Y2GaIn2As (space group Amm2, orthorhombic) was studied in LDA, where its electronic density of states near the Fermi level (within about 0.2 eV) equals 0.373 states/eV per atom.